Simulation summary

DFT-HSE06 gives a (112̄0) slab of AuNiSbSn (space group P3m1) (4.1 Å thin film) a calculated band-gap energy of 0.00 eV.
HISS predicts that the (10-10) surface of Mn5Ir (space group P-62m) (7.6 Å film) has a calculated band-gap energy of 0.00 eV.
DFT-PBEsol gives Cr2WPt (space group Ama2) a calculated band-gap energy of 0.00 eV.
DFT-HSE06 predicts that a (100) slab of Ag₃Cu (space group P4/nmm) (4.3 Å thin film) has a calculated band-gap energy of 0.00 eV.
DFT-HSE06 predicts that a (112̄0) slab of BiCuSr (space group R3m) (9.1 Å thin film) has a calculated band-gap energy of 0.48 eV.
DFT-r2SCAN predicts that a (110) film of PtPdCu2 (about 8 Å thick, with Au for the outermost Cu) has a calculated band-gap energy of 0.00 eV.
DFT-HSE06 gives a (101̄0) slab of Al₃Ca₃Sn₂Zn (space group P6̄2m) (12.6 Å thin film) a calculated band-gap energy of 0.00 eV.
r2SCAN+SOC predicts that PdSeTe (space group P2₁/m) has a calculated band-gap energy of 0.00 eV.
r2SCAN+SOC predicts that a (101̄0) slab of AlPdY₄Zn₂ (space group R3̄m) (7.2 Å thin film) has a calculated band-gap energy of 0.00 eV.
HSE12s predicts that the (100) surface of Zr3W3N4 (space group C2) (7.8 Å film) has a calculated band-gap energy of 0.00 eV.
WC predicts that Au₂Ge₂Rh₂S₃Se₅ (space group Cm) (remark: doubtful: the gap is so narrow that the bands may be crossed or inverted) has a calculated band-gap energy of 0.13 eV.
DFT-HSE06 predicts that Po₂RbSc (space group R3̄m) has a calculated band-gap energy of 1.38 eV.
DFT-HSE06 predicts that a thin (111)-oriented layer of Br₆K₂V (approximately 12 Å thick, indexed in the unit cell of the ordered structure) (remark: doubtful) has a calculated band-gap energy of 1.67 eV.
DFT-PBEsol gives a thin (110)-oriented layer of FeMn₄Ni₄Pt (approximately 9 Å thick, indexed in the unit cell of the ordered structure) a calculated band-gap energy of 0.00 eV.
DFT-r2SCAN gives the (010) surface of HfZr2TiN4 (space group C2/m) (7.9 Å film) a calculated band-gap energy of 0.00 eV.
DFT-HSE06 gives Pb₅SSe₂Te₂ (space group Imm2) a calculated band-gap energy of 0.79 eV.